First-principles data

## reaction H2* → 2 H* on Si-terminated Mo3Si(110) precovered with 17.7 H per nm², 1.35 nm² surface supercell
harmonic transition-state theory on optB88-vdW//rev-vdW-DF2 results
remark: the same calculation in rev-vdW-DF2 missed its lab check on clean surfaces' barriers; the layer rearranges into a higher form than its reference, and a lower one may exist; the search may have missed a lower arrangement of the layer
log10 of the unblocked reaction probability per gas-surface encounter at 300 °C (no blocking by the layer): -6.5

## gas-phase abstraction by OH from Rh(EtCp)(CO)2 giving Rh(cyclo[C(CHCH<sub>3</sub>)CHCHCHCH])(CO)<sub>2</sub> and H<sub>2</sub>O
r2SCAN-D4//ωB97X-D3(BJ) results
remark: the same calculation in ωB97M-V missed its lab check on activation energies
activation enthalpy at 298 K relative to the separated reactants on the doublet surface: -59.6 kJ/mol

## chlorine-modified monoclinic HfO<sub>2</sub>(-111) (formerly bare, O substituted by 2 Cl, 3.1 per nm²), recoil ejection of HfCl from the surface, HfCl (bridging ligands included) given a 25.31 eV kick normal to and out of the surface, 4 Hf-O, 1 Hf-Cl and 1 Cl-Hf bonds to the surface, Hf lying 2.33 Å below the top atom, 1.31 nm² lateral cell, 0 K, one MD run
r2SCAN molecular dynamics results
PE gain (t = 10.63 fs): 1.71 eV
PE gain (t = 22.72 fs): 4.38 eV
PE gain (t = 35.86 fs): 6.49 eV
PE gain (t = 49.74 fs): 8.38 eV
PE gain (t = 64.61 fs): 10.47 eV
PE gain (t = 81.33 fs): 11.97 eV

## zircon (ZrSiO<sub>4</sub>), aluminum substitutional on silicon adjacent to an aluminum substitutional on silicon, charge -1, spin 1/2, about Cs symmetry, nucleus: Zr with 8 O at 2.08 to 2.32 Å, 2.22 Å from the atom with the most spin
DD-PBE0 on HSE06 geometries results
remark: this charge is never the stable one; the isotropic part lacks core polarization
Zr-91 spin-dipolar hyperfine constant A<sub>dip</sub> (A∥ = A<sub>iso</sub> + 2A_dip): 0.56 MHz